We ran r2SCAN+rVV10 on the (111) facet of GaSe (gallium monoselenide) (No. 82) (remark: may be polar) and found that its surface formation energy is 0.54 J m-2.

We ran DFT (PBEsol) on a (10-10)-oriented CoMoN2 surface (No. 194) (treated as non-magnetic) and found that its surface formation energy is 2.32 J m-2.

When a (105)-oriented Ba3Cd2Sc2As2O5 surface (No. 139) is calculated with r2SCAN meta-GGA, the surface formation energy is 0.75 J m-2.

We ran r2SCAN meta-GGA on the (111) surface of LiClO4 (Pnma) and found that its surface formation energy is 0.22 J m-2.

When the (221) surface of MnGa3As4 (P-43m) is calculated with r2SCAN meta-GGA, the surface formation energy is 0.77 J m-2.

When the (211) surface of MnCu (P4/mmm) is calculated with r2SCAN meta-GGA, the surface formation energy is 1.81 J m-2.

We ran r2SCAN+U on a (100)-oriented AgFe2OF5 surface (No. 51) and found that its surface formation energy is 0.67 J m-2.

When the (132) surface of Ti3BO (Cmcm) is calculated with r2SCAN meta-GGA, the surface formation energy is 2.35 J m-2.

We ran r2SCAN meta-GGA on a (113)-oriented Mn4Rh3Pt surface (No. 123) and found that its surface formation energy is 2.14 J m-2.

When a (10-14)-oriented Mn3Ti2TcO9 surface (No. 158) is calculated with r2SCAN+U (remark: may be polar), the surface formation energy is 1.44 J m-2.

We ran r2SCAN meta-GGA on the (10-12) surface of NiAs-type VTe (P63/mmc) and found that its surface formation energy is 0.76 J m-2.

We ran r2SCAN+rVV10 on a (10-11)-oriented Tl2In2Se3 surface (No. 189) and found that its surface formation energy is 0.43 J m-2.

We ran r2SCAN meta-GGA on a (105)-oriented NiPd2 surface (No. 139) and found that its surface formation energy is 1.65 J m-2.

We ran r2SCAN meta-GGA on a (331)-oriented Co6RhPt surface (No. 225) and found that its surface formation energy is 2.39 J m-2.

We ran r2SCAN meta-GGA on a (100)-oriented CoNbTe2 surface (No. 14) and found that its surface formation energy is 0.05 J m-2.

We ran r2SCAN meta-GGA on a (112)-oriented La5Ru2Bi surface (No. 140) (remark: perhaps lowered by a distortion) and found that its surface formation energy is 0.65 J m-2.

When a (11-21)-oriented Fe2P-type Pt2Ge surface (No. 189) is calculated with r2SCAN meta-GGA, the surface formation energy is 1.22 J m-2.

We ran r2SCAN+rVV10 on the (101) surface of K5Ti6Te12 (P1) (remark: may be polar) and found that its surface formation energy is 0.21 J m-2.

We ran r2SCAN+rVV10 on the (22-1) surface of Cu3HgS8 (C2/m) and found that its surface formation energy is 0.41 J m-2.

We ran r2SCAN meta-GGA on the (10-1) surface of CaBe(CO3)2 (C2/c) and found that its surface formation energy is 0.24 J m-2.

When a (001)-oriented V2Se surface (No. 129) is calculated with r2SCAN+rVV10, the surface formation energy is 0.26 J m-2.

When a (211)-oriented MnSc2S4 surface (No. 74) is calculated with r2SCAN meta-GGA, the surface formation energy is 0.65 J m-2.

We ran r2SCAN meta-GGA on a (111)-oriented antifluorite dirhodium phosphide surface and found that its surface formation energy is 1.72 J m-2.

We ran r2SCAN meta-GGA on a (111)-oriented FeIr3 surface (No. 221) and found that its surface formation energy is 2.30 J m-2.